DFT results

LAK on r2SCAN geometries run on low-density amorphous InGaZnO4 (5.24 g/cm³), O atom (bonded to 2 Ga and 2 Zn; 3.66 Å from the defect) at interstitial H (charge -1; as a hydroxyl; nearest metals Ga at 2.5 Å, Zn at 2.5 Å, In at 2.7 Å, Zn at 3.0 Å and In at 3.1 Å) (remark: such values missed their lab check; a learned potential made the glass; it may ionize in a larger cell; metals trap two of the electrons, and in HSE06 such forms are almost never as stable as charge +1; includes a lasting rearrangement of the glass) finished: quadrupole coupling C_Q of ¹⁷O = -3.26 MHz